Computed values

At the r²SCAN, from the optical spectrum level, V3CP [Cmcm, orthorhombic] shows a free-carrier plasma frequency ωp of 3.69 eV.
At the r²SCAN, from the optical spectrum level, yttrium ruthenium germanide (Y2Ru2Ge) [Immm, orthorhombic] shows a free-carrier plasma frequency ωp of 3.29 eV.
At the r²SCAN, from the optical spectrum level, Rh4GeP [P4/mmm, tetragonal] shows a free-carrier plasma frequency ωp of 6.87 eV.
At the r²SCAN, from the optical spectrum level, intermetallic PdGaAl [Pnma, orthorhombic] shows a free-carrier plasma frequency ωp of 8.25 eV.
At the r²SCAN+rVV10, from the optical spectrum level, Cs2Ag3BH4 [R3m] shows a free-carrier plasma frequency ωp of 2.72 eV.
At the PBEsol, from the optical spectrum level, sodium platinum boride (Na2Pt2B) [P4/mbm, tetragonal] (wavelength: 633, thickness: 10) shows a free-carrier plasma frequency ωp of 3.89 eV.
At the r²SCAN, from the optical spectrum level, BaMg2RhH8 [Pmmm] (wavelength: 633, thickness: 10) shows a free-carrier plasma frequency ωp of 3.52 eV.
At the r²SCAN, from the optical spectrum level, indium antimonide (In2Sb) [I4/mmm, tetragonal] (wavelength: 532, thickness: 10) shows a free-carrier plasma frequency ωp of 6.35 eV.
According to r²SCAN, from the optical spectrum, lithium indium antimonide (LiInSb) [F-43m, cubic] has a free-carrier plasma frequency ωp of 6.97 eV.
At the r²SCAN+rVV10, from the optical spectrum level, barium zinc hydride (Ba2ZnH2) [I4/mmm, tetragonal] shows a free-carrier plasma frequency ωp of 2.74 eV.
At the r²SCAN, from the optical spectrum level, ullmannite-type NiSbSe shows a free-carrier plasma frequency ωp of 2.93 eV.
According to PBEsol, from the optical spectrum, potassium copper sulfide (KCu2S2) [I4/mmm, tetragonal] (wavelength: 1064, thickness: 10) has a free-carrier plasma frequency ωp of 2.64 eV.
According to r²SCAN, from the optical spectrum, rock-salt ScSb [Fm-3m] has a free-carrier plasma frequency ωp of 2.64 eV.
At the r²SCAN, from the optical spectrum level, Sr3Bi4I2 [I4/mmm] shows a free-carrier plasma frequency ωp of 5.68 eV.
At the r²SCAN+rVV10, from the optical spectrum level, lutetium yttrium telluride (LuYTe6) [Amm2, orthorhombic] shows a free-carrier plasma frequency ωp of 6.01 eV.
At the r²SCAN, from the optical spectrum level, niobium palladium arsenide (Nb5Pd4As4) [I4/m, tetragonal] shows a free-carrier plasma frequency ωp of 2.42 eV.